Calculated properties

[r2SCAN with the gap of HSE06, with independent particles] IrInSr3O6 in R-3c, gap: HSE06, wavelength: 285, period: 100, width: 30, height: 150: n (film, λ = 285 nm) = 2.46, thin-film extinction coefficient (k) at λ = 285 nm = 0.44